First-principles data

With HSE06-D3//r²SCAN+rVV10, we obtain for ClF3 on dried a-SiO2, free OH density 1.4 × 10¹⁴ cm⁻², with strained, exposed Si (coverage 0.69 per nm², intact) (remark: the same calculation in r2SCAN+rVV10 missed its lab check; one small patch, and a learned potential made the glass; the surface is metastable, as it has a lower form; at best metastable, as a reacted form is lower in r2SCAN+rVV10) an adsorption energy (negative if bound) of -0.48 eV.

With r²SCAN+rVV10, we obtain for the etch step *In + *OH + HF(g) + HF(g) → *In-F + HF(g) + H2O(g) (HF turning OH into H2O, with a second HF as the proton's relay, with its F going to In) on amorphous InGaZnO4 with an OH coverage of 6.9 nm⁻² (1.16 nm² cell) (remark: one patch of a glass that a learned potential made; the saddle covers only a later part of the step; the surface is metastable, as it has a lower form) a O-Zn distance at the transition state (a bond that the reaction breaks) of 3.70 Å and a lower bound on the transition state's imaginary frequency of 52 cm-1.